Relaxed structures from a DFT study of IrF6 adsorbed on Si-terminated IrSi(011) (axes b < a < c) precovered with 7.6 Si per nm²

They can include metastable forms and reference structures, such as a clean host or a free molecule. Learned potentials proposed many of the starting structures, and made any amorphous part.

A slab (F6Ir49Si60), relaxed in rev-vdW-DF2 with the first 48 atoms held:
115
Lattice="13.176 0 0 -5.5698 11.9409 0 0 0 25" pbc="T T F"
Si 6.923 2.416 6
Si -0.296 2.818 6
Si 2.237 5.401 6
Si 8.194 5.803 6
Si -2.449 8.386 6
Si 3.507 8.788 6
Si 6.04 11.371 6
Si -1.179 11.774 6
Ir 0.398 0.6 6.788
Ir 4.62 2.107 6.788
Ir 8.888 3.585 6.788
Ir -0.066 5.092 6.788
Ir 4.201 6.571 6.788
Ir 8.423 8.078 6.788
Ir -0.485 9.556 6.788
Ir 3.737 11.063 6.788
Ir 6.696 0.194 7.05
Ir 10.963 1.672 7.05
Ir 2.009 3.179 7.05
Ir 6.277 4.657 7.05
Ir -2.677 6.164 7.05
Ir 1.59 7.643 7.05
Ir 5.812 9.15 7.05
Ir -3.096 10.628 7.05
Si 2.703 0.961 7.837
Si 8.66 1.364 7.837
Si 11.193 3.947 7.837
Si 3.973 4.349 7.837
Si 6.506 6.932 7.837
Si -0.713 7.334 7.837
Si 1.82 9.917 7.837
Si 7.777 10.319 7.837
Si 12.434 0.724 8.916
Si 5.215 1.126 8.916
Si 7.747 3.709 8.916
Si 0.528 4.111 8.916
Si 3.061 6.694 8.916
Si 9.018 7.096 8.916
Si -1.625 9.68 8.916
Si 4.331 10.082 8.916
Ir 10.131 0.415 9.704
Ir 1.222 1.894 9.704
Ir 5.444 3.401 9.704
Ir 9.712 4.879 9.704
Ir 0.758 6.386 9.704
Ir 5.025 7.864 9.704
Ir -3.929 9.371 9.704
Ir 0.339 10.849 9.704
Ir 3.306 0.01 10.032
Ir 7.538 1.518 9.962
Ir -1.357 3.011 10.039
Ir 2.839 4.495 9.973
Ir 7.123 5.979 10.024
Ir -1.84 7.488 9.971
Ir 2.43 8.959 10.031
Ir 6.653 10.467 9.97
Si 9.524 2.656 10.705
Si 4.846 5.627 10.69
Si 0.153 8.614 10.715
Si 2.632 11.256 10.731
Si -4.552 11.615 10.747
Si 3.49 2.311 10.767
Si -1.172 5.296 10.75
Si 7.321 8.269 10.751
Si 6.051 2.501 11.834
Si 8.588 5.012 11.827
Si 1.345 5.466 11.843
Si 3.893 7.987 11.8
Si -3.336 8.468 11.837
Si -0.81 10.979 11.807
Si 5.17 11.417 11.8
Si 0.14 2.049 11.876
Ir 6.753 0.235 12.572
Ir -2.624 6.222 12.638
Ir 5.882 9.228 12.636
Ir 10.993 1.719 12.689
Ir 3.642 5.704 12.749
Ir 8.347 2.705 12.833
Ir 2.068 3.21 12.759
Ir -1.057 8.709 12.796
Ir 4.137 1.25 12.879
Ir -0.57 4.259 12.934
Ir 6.33 4.705 12.86
Ir 7.915 7.233 12.908
Ir 1.627 7.696 12.881
Ir 3.219 10.184 12.878
Ir -3.063 10.693 12.881
Ir 7.489 11.744 12.898
Si 10.302 3.959 13.592
Si 5.593 6.95 13.553
Si 0.896 9.966 13.581
Si 1.85 0.987 13.671
Si 4.414 3.502 13.707
Si -0.272 6.516 13.737
Si 8.202 9.481 13.698
Si 9.102 0.463 13.762
Si 11.5 0.505 14.63
Si 5.418 0.191 14.669
Si 9.205 6.193 14.696
Si 3.016 7.009 14.717
Si 4.464 9.055 14.651
Si 0.8 3.839 14.819
Si 7.595 4.014 14.784
Si -1.8 9.965 14.791
Si 7.457 1.503 15.046
Si -1.896 7.453 15.089
Si 3.022 4.621 15.227
Si 6.502 10.18 15.178
F 1.85 1.165 15.367
F 11.693 1.51 15.971
F 0.081 4.284 16.334
Ir 0.43 2.168 16.716
F 0.526 0.346 17.241
F 2.078 2.725 17.521
F -0.711 2.725 18.103

A slab (F6Ir49Si60), relaxed in rev-vdW-DF2 with the first 48 atoms held:
115
Lattice="13.176 0 0 -5.5698 11.9409 0 0 0 25" pbc="T T F"
Si 6.923 2.416 6
Si -0.296 2.818 6
Si 2.237 5.401 6
Si 8.194 5.803 6
Si -2.449 8.386 6
Si 3.507 8.788 6
Si 6.04 11.371 6
Si -1.179 11.774 6
Ir 0.398 0.6 6.788
Ir 4.62 2.107 6.788
Ir 8.888 3.585 6.788
Ir -0.066 5.092 6.788
Ir 4.201 6.571 6.788
Ir 8.423 8.078 6.788
Ir -0.485 9.556 6.788
Ir 3.737 11.063 6.788
Ir 6.696 0.194 7.05
Ir 10.963 1.672 7.05
Ir 2.009 3.179 7.05
Ir 6.277 4.657 7.05
Ir -2.677 6.164 7.05
Ir 1.59 7.643 7.05
Ir 5.812 9.15 7.05
Ir -3.096 10.628 7.05
Si 2.703 0.961 7.837
Si 8.66 1.364 7.837
Si 11.193 3.947 7.837
Si 3.973 4.349 7.837
Si 6.506 6.932 7.837
Si -0.713 7.334 7.837
Si 1.82 9.917 7.837
Si 7.777 10.319 7.837
Si 12.434 0.724 8.916
Si 5.215 1.126 8.916
Si 7.747 3.709 8.916
Si 0.528 4.111 8.916
Si 3.061 6.694 8.916
Si 9.018 7.096 8.916
Si -1.625 9.68 8.916
Si 4.331 10.082 8.916
Ir 10.131 0.415 9.704
Ir 1.222 1.894 9.704
Ir 5.444 3.401 9.704
Ir 9.712 4.879 9.704
Ir 0.758 6.386 9.704
Ir 5.025 7.864 9.704
Ir -3.929 9.371 9.704
Ir 0.339 10.849 9.704
Ir -1.847 7.481 9.917
Ir 3.323 0.019 10.039
Ir 7.522 1.502 9.996
Ir -1.374 2.971 10.012
Ir 2.847 4.504 9.961
Ir 7.105 5.972 10.04
Ir 2.414 8.947 10.006
Ir 6.65 10.473 9.966
Si 3.518 2.312 10.721
Si 9.527 2.626 10.695
Si -1.137 5.269 10.676
Si 4.829 5.63 10.725
Si 7.319 8.274 10.736
Si 0.122 8.621 10.718
Si -4.526 11.589 10.721
Si 2.621 11.236 10.76
Si 0.073 1.974 11.816
Si 6.019 2.478 11.837
Si 8.494 4.952 11.78
Si 1.318 5.455 11.847
Si 3.849 7.985 11.81
Si -3.341 8.454 11.806
Si 5.139 11.438 11.848
Si -0.796 10.953 11.872
Ir -2.658 6.129 12.374
Ir 2.047 3.204 12.582
Ir 5.85 9.172 12.572
Ir 6.691 0.142 12.762
Ir 4.112 1.267 12.85
Ir 8.291 2.703 12.754
Ir -0.6 4.183 12.833
Ir 3.615 5.706 12.8
Ir 1.585 7.666 12.833
Ir -1.072 8.674 12.814
Ir -3.07 10.681 12.818
Ir 7.444 11.65 12.831
Ir 10.975 1.694 12.863
Ir 6.304 4.719 12.939
Ir 7.922 7.185 12.857
Ir 3.22 10.194 12.918
Si 10.275 3.979 13.516
Si 1.81 0.963 13.602
Si 5.573 6.969 13.587
Si 9.043 0.517 13.739
Si -0.435 6.463 13.687
Si 0.896 9.854 13.669
Si 4.41 3.497 13.765
Si 8.266 9.37 13.801
Si 0.672 3.163 14.639
Si 9.479 6.256 14.574
Si 5.632 0.996 14.69
Si 7.88 4.205 14.696
Si 4.5 9.085 14.679
Si -2.46 9.346 14.701
Si 12.226 0.998 14.792
Si 2.765 6.955 14.78
Si 2.71 4.442 15.013
Si 6.544 10.393 14.97
Si 7.766 1.869 15.263
F 0.674 9.804 15.356
Si -1.578 6.777 15.75
F 4.98 0.223 15.953
F -2.618 10.162 16.208
Ir -0.926 8.82 16.629
F -1.44 5.654 16.904
F 0.666 7.84 17.08
F -2.019 8.402 18.141

A slab (F6Ir49Si60), relaxed in rev-vdW-DF2 with the first 48 atoms held:
115
Lattice="13.176 0 0 -5.5698 11.9409 0 0 0 25" pbc="T T F"
Si 6.923 2.416 6
Si -0.296 2.818 6
Si 2.237 5.401 6
Si 8.194 5.803 6
Si -2.449 8.386 6
Si 3.507 8.788 6
Si 6.04 11.371 6
Si -1.179 11.774 6
Ir 0.398 0.6 6.788
Ir 4.62 2.107 6.788
Ir 8.888 3.585 6.788
Ir -0.066 5.092 6.788
Ir 4.201 6.571 6.788
Ir 8.423 8.078 6.788
Ir -0.485 9.556 6.788
Ir 3.737 11.063 6.788
Ir 6.696 0.194 7.05
Ir 10.963 1.672 7.05
Ir 2.009 3.179 7.05
Ir 6.277 4.657 7.05
Ir -2.677 6.164 7.05
Ir 1.59 7.643 7.05
Ir 5.812 9.15 7.05
Ir -3.096 10.628 7.05
Si 2.703 0.961 7.837
Si 8.66 1.364 7.837
Si 11.193 3.947 7.837
Si 3.973 4.349 7.837
Si 6.506 6.932 7.837
Si -0.713 7.334 7.837
Si 1.82 9.917 7.837
Si 7.777 10.319 7.837
Si 12.434 0.724 8.916
Si 5.215 1.126 8.916
Si 7.747 3.709 8.916
Si 0.528 4.111 8.916
Si 3.061 6.694 8.916
Si 9.018 7.096 8.916
Si -1.625 9.68 8.916
Si 4.331 10.082 8.916
Ir 10.131 0.415 9.704
Ir 1.222 1.894 9.704
Ir 5.444 3.401 9.704
Ir 9.712 4.879 9.704
Ir 0.758 6.386 9.704
Ir 5.025 7.864 9.704
Ir -3.929 9.371 9.704
Ir 0.339 10.849 9.704
Ir 7.532 1.502 9.905
Ir 2.845 4.506 9.945
Ir 11.774 2.991 10.037
Ir 7.118 5.977 9.966
Ir -1.848 7.489 9.95
Ir 2.422 8.945 10.009
Ir 6.656 10.458 9.964
Ir -2.266 11.937 10.025
Si 3.539 2.293 10.707
Si 4.828 5.649 10.688
Si 0.145 8.598 10.714
Si 2.672 11.241 10.671
Si -4.541 11.588 10.708
Si 9.443 2.666 10.837
Si -1.221 5.308 10.767
Si 7.343 8.22 10.812
Si 0.038 1.991 11.791
Si 6.091 2.41 11.804
Si 8.613 5.061 11.813
Si 1.338 5.481 11.829
Si 3.862 7.968 11.802
Si -0.868 10.914 11.787
Si 5.123 11.434 11.827
Si -3.356 8.413 11.884
Ir 6.756 0.174 12.368
Ir 2.079 3.187 12.5
Ir 6.207 4.667 12.563
Ir 5.886 9.175 12.576
Ir -2.592 6.198 12.698
Ir 4.119 1.168 12.831
Ir -0.551 4.177 12.843
Ir 3.609 5.722 12.806
Ir -1.059 8.71 12.794
Ir 3.213 10.148 12.825
Ir 7.388 11.702 12.769
Ir 10.928 1.731 12.85
Ir 1.595 7.68 12.894
Ir -3.109 10.661 12.924
Ir 8.312 2.857 13.106
Ir 7.874 7.122 13.235
Si 1.782 1 13.577
Si 4.421 3.435 13.639
Si 5.504 7.004 13.627
Si 0.906 9.971 13.56
Si 9.055 0.442 13.742
Si 10.375 3.993 13.693
Si -0.276 6.42 13.735
Si 8.152 9.499 13.744
Si 7.623 4.832 14.401
Si 5.603 0.246 14.569
Si 0.761 3.126 14.628
Si 4.487 9.181 14.65
Si 12.192 1.021 14.763
Si 2.833 6.963 14.829
Si -1.663 10.068 14.768
Si 2.803 4.414 14.965
Si -1.799 7.537 15.033
Si 6.52 10.477 15.043
Si 7.573 1.518 15.105
Si 9.049 7.078 15.328
F 10.367 4.031 15.405
F 6.812 4.703 15.893
F 8.577 8.215 16.393
F 7.878 2.061 16.61
Ir 8.888 5.133 16.553
F 10.558 5.483 17.395
F 7.828 5.883 17.923

A slab (F6Ir49Si60), relaxed in rev-vdW-DF2 with the first 48 atoms held:
115
Lattice="13.176 0 0 -5.5698 11.9409 0 0 0 25" pbc="T T F"
Si 6.923 2.416 6
Si -0.296 2.818 6
Si 2.237 5.401 6
Si 8.194 5.803 6
Si -2.449 8.386 6
Si 3.507 8.788 6
Si 6.04 11.371 6
Si -1.179 11.774 6
Ir 0.398 0.6 6.788
Ir 4.62 2.107 6.788
Ir 8.888 3.585 6.788
Ir -0.066 5.092 6.788
Ir 4.201 6.571 6.788
Ir 8.423 8.078 6.788
Ir -0.485 9.556 6.788
Ir 3.737 11.063 6.788
Ir 6.696 0.194 7.05
Ir 10.963 1.672 7.05
Ir 2.009 3.179 7.05
Ir 6.277 4.657 7.05
Ir -2.677 6.164 7.05
Ir 1.59 7.643 7.05
Ir 5.812 9.15 7.05
Ir -3.096 10.628 7.05
Si 2.703 0.961 7.837
Si 8.66 1.364 7.837
Si 11.193 3.947 7.837
Si 3.973 4.349 7.837
Si 6.506 6.932 7.837
Si -0.713 7.334 7.837
Si 1.82 9.917 7.837
Si 7.777 10.319 7.837
Si 12.434 0.724 8.916
Si 5.215 1.126 8.916
Si 7.747 3.709 8.916
Si 0.528 4.111 8.916
Si 3.061 6.694 8.916
Si 9.018 7.096 8.916
Si -1.625 9.68 8.916
Si 4.331 10.082 8.916
Ir 10.131 0.415 9.704
Ir 1.222 1.894 9.704
Ir 5.444 3.401 9.704
Ir 9.712 4.879 9.704
Ir 0.758 6.386 9.704
Ir 5.025 7.864 9.704
Ir -3.929 9.371 9.704
Ir 0.339 10.849 9.704
Ir 2.838 4.49 9.92
Ir -1.836 7.485 9.945
Ir 3.323 0.003 10.011
Ir 7.533 1.515 10.003
Ir -1.384 2.974 10.021
Ir 7.091 5.964 10.048
Ir 2.414 8.963 10.015
Ir 6.652 10.479 9.967
Si 3.526 2.309 10.68
Si 9.52 2.639 10.736
Si -1.152 5.279 10.681
Si 7.336 8.267 10.71
Si 2.612 11.255 10.734
Si -4.533 11.602 10.708
Si 4.785 5.621 10.804
Si 0.108 8.624 10.817
Si 0.052 1.996 11.797
Si 6.04 2.5 11.839
Si 8.529 4.973 11.808
Si 1.404 5.477 11.826
Si 3.897 7.998 11.783
Si -3.28 8.447 11.831
Si -0.758 10.967 11.841
Si 5.154 11.476 11.834
Ir 2.078 3.234 12.516
Ir -2.605 6.175 12.507
Ir 5.889 9.186 12.56
Ir -3.075 10.696 12.738
Ir 6.74 0.208 12.765
Ir 4.089 1.245 12.783
Ir 8.306 2.744 12.826
Ir -0.583 4.195 12.814
Ir 1.628 7.74 12.78
Ir 3.251 10.213 12.84
Ir 7.426 11.692 12.813
Ir 10.97 1.727 12.915
Ir 7.951 7.185 12.854
Ir 6.29 4.71 12.976
Ir 3.639 5.769 13.017
Ir -1.05 8.742 13.104
Si 1.784 1.017 13.552
Si 10.287 4.005 13.586
Si -0.3 6.478 13.565
Si 5.66 7.004 13.572
Si 8.236 9.457 13.673
Si 0.971 9.911 13.735
Si 9.079 0.498 13.751
Si 4.446 3.404 13.771
Si 0.684 3.127 14.602
Si 3.148 7.505 14.604
Si 4.682 9.398 14.646
Si 5.333 0.49 14.701
Si 9.351 6.328 14.654
Si 12.292 1.041 14.8
Si 7.658 4.024 14.832
Si -1.875 10.5 14.781
Si 2.722 4.326 14.903
Si 7.52 1.525 15.175
F -0.084 6.24 15.247
Si 6.773 10.528 15.183
Si -2.292 8.243 15.261
F 1.085 9.7 15.44
F 2.738 7.35 16.281
Ir 0.701 7.761 16.56
F -1.345 7.975 16.736
F 0.558 6.216 17.677
F 1.29 8.996 17.898

A slab (F6Ir49Si60), relaxed in rev-vdW-DF2 with the first 48 atoms held:
115
Lattice="13.176 0 0 -5.5698 11.9409 0 0 0 25" pbc="T T F"
Si 6.923 2.416 6
Si -0.296 2.818 6
Si 2.237 5.401 6
Si 8.194 5.803 6
Si -2.449 8.386 6
Si 3.507 8.788 6
Si 6.04 11.371 6
Si -1.179 11.774 6
Ir 0.398 0.6 6.788
Ir 4.62 2.107 6.788
Ir 8.888 3.585 6.788
Ir -0.066 5.092 6.788
Ir 4.201 6.571 6.788
Ir 8.423 8.078 6.788
Ir -0.485 9.556 6.788
Ir 3.737 11.063 6.788
Ir 6.696 0.194 7.05
Ir 10.963 1.672 7.05
Ir 2.009 3.179 7.05
Ir 6.277 4.657 7.05
Ir -2.677 6.164 7.05
Ir 1.59 7.643 7.05
Ir 5.812 9.15 7.05
Ir -3.096 10.628 7.05
Si 2.703 0.961 7.837
Si 8.66 1.364 7.837
Si 11.193 3.947 7.837
Si 3.973 4.349 7.837
Si 6.506 6.932 7.837
Si -0.713 7.334 7.837
Si 1.82 9.917 7.837
Si 7.777 10.319 7.837
Si 12.434 0.724 8.916
Si 5.215 1.126 8.916
Si 7.747 3.709 8.916
Si 0.528 4.111 8.916
Si 3.061 6.694 8.916
Si 9.018 7.096 8.916
Si -1.625 9.68 8.916
Si 4.331 10.082 8.916
Ir 10.131 0.415 9.704
Ir 1.222 1.894 9.704
Ir 5.444 3.401 9.704
Ir 9.712 4.879 9.704
Ir 0.758 6.386 9.704
Ir 5.025 7.864 9.704
Ir -3.929 9.371 9.704
Ir 0.339 10.849 9.704
Ir 3.32 0.009 10.024
Ir 7.533 1.518 9.971
Ir -1.373 2.988 10.031
Ir 2.85 4.496 9.97
Ir 7.11 5.98 10.033
Ir -1.835 7.489 9.962
Ir 2.446 8.982 10.04
Ir 6.643 10.466 9.973
Si 9.526 2.644 10.715
Si -1.171 5.286 10.731
Si 4.822 5.644 10.746
Si 0.151 8.626 10.706
Si -4.526 11.598 10.69
Si 3.517 2.299 10.751
Si 7.294 8.282 10.766
Si 2.631 11.267 10.75
Si 0.089 2.017 11.8
Si 6.037 2.497 11.837
Si 8.562 5.008 11.806
Si 1.366 5.446 11.801
Si -3.322 8.472 11.834
Si -0.784 10.983 11.827
Si 5.148 11.435 11.842
Si 3.942 8.019 11.876
Ir 6.75 0.252 12.638
Ir 2.078 3.257 12.637
Ir -2.62 6.205 12.572
Ir 1.62 7.689 12.691
Ir 7.445 11.674 12.748
Ir 8.317 2.739 12.795
Ir -1.026 8.677 12.833
Ir 5.87 9.179 12.757
Ir 4.112 1.262 12.908
Ir 11 1.725 12.88
Ir -0.584 4.213 12.878
Ir 6.31 4.722 12.881
Ir 3.685 5.773 12.896
Ir 7.94 7.22 12.879
Ir 3.233 10.229 12.932
Ir -3.044 10.675 12.86
Si 1.79 0.979 13.552
Si 10.27 3.996 13.581
Si 0.929 9.929 13.593
Si 9.101 0.545 13.736
Si 4.399 3.51 13.699
Si 5.653 6.957 13.67
Si 8.216 9.473 13.707
Si -0.269 6.433 13.763
Si 2.129 6.473 14.632
Si 5.402 0.223 14.696
Si 12.388 1.039 14.717
Si 0.661 3.083 14.651
Si 9.221 6.161 14.669
Si 7.573 3.994 14.791
Si 4.605 9.812 14.818
Si -1.781 9.984 14.786
Si -1.916 7.473 15.045
Si 7.476 1.482 15.087
Si 2.699 4.208 15.18
Si 6.825 10.594 15.227
F 5.653 7.136 15.367
F 2.323 7.48 15.972
F 3.881 10.255 16.33
Ir 4.236 8.142 16.716
F 4.334 6.321 17.246
F 5.884 8.705 17.516
F 3.096 8.701 18.104
